formula & system & method & remark & thermochemical threshold at 0 K [eV] \\
\hline
SiH$_{3}$⁻ formation from gaseous Si(SiH$_{3}$)Cl by electron-induced ion-pair dissociation, leaving SiCl⁺ & - & r2SCAN-D4//ωB97X-D3(BJ) & not checked against measurements & 8.46 \\
the gas-phase dissociative ionization e⁻ + GaMe(iBu) → GaMe⁺ + iBu + 2 e⁻ & - & PBE0-D3(BJ)//ωB97X-D3(BJ) & not checked against measurements & 9.04 \\
dissociative (e,2e) reaction of gas-phase RuOCl leading to neutral RuO and the Cl⁺ ion & - & PBE0-D3(BJ)//ωB97X-D3(BJ) & not checked against measurements; a ground state's spin is unsure & 16.58 \\
gas-phase dissociative ionization e⁻ + Ru(C4H6)(CO) → Ru(CO)⁺ + 1,3-C4H6 + 2 e⁻ & ligand: butadiene & ωB97M-V//ωB97X-D3(BJ) & not checked against measurements; unsure, as CCSD(T) disagrees & 9.87 \\
gas-phase dissociative electron attachment e⁻ + SeH(SMe) → SeH⁻ + SMe & - & B2GP-PLYP-D3(BJ)//ωB97X-D3(BJ) & not checked against measurements & 0.21 \\
formation of the Mo(O)H$_{2}$⁺/O⁻ ion pair in electron collisions with free MoO$_{2}$H$_{2}$ molecules & - & r2SCAN-D4//ωB97X-D3(BJ) & not checked against measurements & 13.58 \\
O$_{2}$CH⁻ formation from gaseous Ru(O$_{2}$CH)$_{3}$ by electron-induced ion-pair dissociation, leaving Ru(O$_{2}$CH)$_{2}$⁺ & - & B2GP-PLYP-D3(BJ)//ωB97X-D3(BJ) & not checked against measurements & 8.36 \\
electron-impact dissociative attachment of RuH$_{2}$Cl gas forming RuHCl and H⁻ & - & ωB97M-V//ωB97X-D3(BJ) & not checked against measurements; a species has a lower, rearranged form; a ground state's spin is unsure & 1.80 \\
dissociative electron attachment to gas-phase RuCl(CO) yielding Ru(CO)⁻ + Cl & - & ωB97M-V//ωB97X-D3(BJ) & not checked against measurements; unsure, as CCSD(T) disagrees; a ground state's spin is unsure & 2.66 \\
formation of the VOCl$_{2}$⁺/Cl⁻ ion pair in electron collisions with free VOCl$_{3}$ molecules & - & r2SCAN-D4//ωB97X-D3(BJ) & not checked against measurements & 9.67 \\
dissociative (e,2e) reaction of gas-phase PtI$_{4}$ leading to neutral PtI$_{3}$ and the I⁺ ion & - & PBE0-D3(BJ)//ωB97X-D3(BJ) & not checked against measurements; includes a large, rough spin-orbit shift & 11.61 \\
gas-phase dissociative electron attachment e⁻ + IrCp(py) → IrCp⁻ + pyridine & py: pyridine & ωB97M-V//ωB97X-D3(BJ) & not checked against measurements & 2.45 \\